Formula & Symmetry & Theory & Remark & Result \\
\hline
Os2Th & Fd-3m & r2SCAN, from the Fermi surface & - & average unscreened plasma frequency 2.69 eV \\
B2NdRu2 & Fddd & r2SCAN & 4f moments left out & magnetic moment per atom 0.0 μ_B/atom \\